First-principles data

* Ca2AgCuS2F2 (P-4m2), lattice parameters set to Sr2AgCuS2F2 values: r²SCAN (remark: doubtful) directional harmonic mean hole mass ⟨1/mh*⟩⁻¹ 1.114 m0
* LiAlSiGeO6 (P2), -0.5% (010) biaxial strain: TASK directional harmonic mean hole mass ⟨1/mh*⟩⁻¹ 2.545 m0
* TaS2H (R3m): rVV10 directional harmonic mean hole mass ⟨1/mh*⟩⁻¹ 0.939 m0
* ScGe2BiTe5 (P3m1), -2% (0001) biaxial strain: rev-vdW-DF2 directional harmonic mean hole mass ⟨1/mh*⟩⁻¹ 0.192 m0, energy difference ΔE with respect to the unstrained lattice 6.210 meV per atom, average in-plane stress (tensile positive) -1.678 GPa